{"compound": "4H-CSi", "system": "Ta(Si), 4H polytype, charge -1, spin 1, on the quasi-cubic site of Si, about C3v symmetry, nucleus: Si with 4 C at 1.83 to 1.90 Å, 3.14 Å from the atom with the most spin, mean of 6 alike", "method": "hybrid DFT (HSE06)", "Voronoi atomic spin population ρ [electrons]": 0.023, "s contribution to the site's PAW-sphere spin magnetisation [electrons]": 0.006, "atomic p spin population ρp (PAW sphere) [electrons]": 0.007, "d-projected spin magnetization within the atom's PAW sphere [electrons]": 0.001}
{"compound": "polar orthorhombic HfO2", "space_group": "Pca21", "system": "Ti(Hf), charge +1, spin 1/2, about C1 symmetry, nucleus: Hf with 7 O at 2.02 to 2.22 Å, 3.16 Å from the atom with the most spin", "method": "hybrid DFT (HSE06)", "remark": "a lower, rearranged state exists; the electron may be partly the host's own", "Voronoi atomic spin population ρ [electrons]": -0.005, "d-projected spin magnetization within the atom's PAW sphere [electrons]": -0.004}